Formula	Space group	Method	Remark	Result
MnCrBr4	P2_12_12	r2SCAN+U+rVV10	-	maximum local moment m_max 4.50 μ_B; volume magnetization μ0M 0.00 T; energy advantage of parallel spin alignment over the best alternative arrangement -15 meV per magnetic atom
Fe4Co3Al	Im-3m	r2SCAN	-	maximum local moment m_max 2.94 μ_B; volume magnetization μ0M 2.09 T; magnitude of the spin polarization at the Fermi level 71 %; energy advantage of parallel spin alignment over the best alternative arrangement 158.4 meV per magnetic atom
NiO(OH) (nickel oxide hydroxide)	R-3m	r2SCAN	-	maximum local moment m_max 1.33 μ_B; volume magnetization μ0M 0.35 T; magnitude of the spin polarization at the Fermi level 100 %; energy advantage of parallel spin alignment over the best alternative arrangement 9 meV per magnetic atom
CoCl	F-43m	r2SCAN+rVV10	-	maximum local moment m_max 1.86 μ_B
Zr4Mn5Ni3	Amm2	r2SCAN	-	maximum local moment m_max 3.24 μ_B; volume magnetization μ0M 0.47 T; magnitude of the spin polarization at the Fermi level 8 %; energy advantage of parallel spin alignment over the best alternative arrangement -98 meV per magnetic atom
U3O6F	Immm	r2SCAN	-	maximum local moment m_max 1.50 μ_B; magnitude of the spin polarization at the Fermi level 100 %
MgMn2H4	Fd-3m	r2SCAN	-	maximum local moment m_max 2.36 μ_B; volume magnetization μ0M 1.11 T; magnitude of the spin polarization at the Fermi level 41 %; energy advantage of parallel spin alignment over the best alternative arrangement 7 meV per magnetic atom
LiLaMn5Ge4	Cmmm	r2SCAN	the magnetic order is undecided	maximum local moment m_max 4.17 μ_B; volume magnetization μ0M 0.00 T; magnitude of the spin polarization at the Fermi level 0.0 %; energy advantage of parallel spin alignment over the best alternative arrangement -120 meV per magnetic atom
Li2Co2(PO4)(P2O7)	P1	r2SCAN	-	maximum local moment m_max 2.94 μ_B; volume magnetization μ0M 0.00 T; energy advantage of parallel spin alignment over the best alternative arrangement -5 meV per magnetic atom
LuUO4	I41/amd	r2SCAN	-	maximum local moment m_max 0.94 μ_B; volume magnetization μ0M 0.16 T; energy advantage of parallel spin alignment over the best alternative arrangement 4 meV per magnetic atom
CdCr3O6	R3	r2SCAN	-	maximum local moment m_max 2.27 μ_B; volume magnetization μ0M 0.00 T; energy advantage of parallel spin alignment over the best alternative arrangement -6 meV per magnetic atom
Gd2Co3Ga	R-3m	r2SCAN	-	maximum local moment m_max 7.40 μ_B; volume magnetization μ0M 1.69 T